Computed values

Compound  Symmetry  System  Method  Strain energy [meV per atom]  Shear component of the stress tensor [GPa]
ordered CdS0.5Se0.5  Pmn2_1  +1.2% shear strain between [100] and [010]  DFT (LDA)  0.186  0.194